| Formula | Theory | Remark | Result |
|---|---|---|---|
| amorphous Al$_{0.75}$Ti$_{0.25}$O$_x$ | r²SCAN+rVV10 | a learned potential made the glass | average Z*(Al) 2.96 e; average Z*(O) -2.03 e; average Z*(Ti) 4.36 e |
| amorphous tin gallium indium oxide (Sn$_{0.73}$Ga$_{0.17}$In$_{0.1}$O$_{1.865}$) | DFT (r2SCAN) | a learned potential made the glass | static k value 14.005 |